Crystal	System	Method	Remark	Result
neutral Rh atom interacting with a neutral Ir atom in vacuum	lowest electronic state found, unrestricted calculation	scalar-relativistic r2SCAN	-	Nα − Nβ at R = 1.8 Å 2; Nα − Nβ at R = 2 Å 4; Nα − Nβ at R = 2.2 Å 4
otherwise H-covered Si(110)	reaction Ge2H6(g) → Ge2H5* + H* (dissociative adsorption) at two bonded surface atoms (bare Si and bare Si), 1.25 nm² cell	transition-state theory on r2SCAN+rVV10	this method missed its lab check on barriers	log10 k (s⁻¹) for barrier crossing from the adsorbed state, 800 °C 11.4; log10 k (s⁻¹) for barrier crossing from the adsorbed state, 1000 °C 11.6
oxygen vacancy (V_O) close to the interface between amorphous HfO₂ and amorphous SiO₂	2.0 Å into the amorphous HfO2 from interface 1, total charge 0, reaction: among the atoms of the O vacancy + H2, a step that breaks Hf-H, Hf-O, Hf-H, Hf-O, Hf-O and Hf-H and forms Hf-O, Hf-H, Hf-O, Hf-O, Hf-O, Hf-O, Hf-H, Hf-H and O-Si	r²SCAN	one path at one site in one model; a more direct path may be much lower; may include a change elsewhere in the stack; the start was held apart, and is no minimum; a doubtful saddle; no saddle lies above both ends; the start differs between HSE06 and r2SCAN; only H's modes are counted; not checked against measurements	ΔE_ZPE‡ (forward, H) 0.000 eV; ΔE_ZPE‡ (forward, D) 0.000 eV; ZPE correction to the reverse activation energy (H) -0.079 eV; zero-point correction to the reverse barrier with deuterium -0.056 eV; reaction-energy shift from zero-point motion for ¹H 0.079 eV; zero-point energy correction to the reaction energy, with deuterium 0.056 eV
the gas-phase dissociation TaCl4(OiPr) → TaCl4 + OiPr	-	ωB97M-V//ωB97X-D3(BJ)	not checked against measurements	energy required to break the bond at T = 0 K 4.12 eV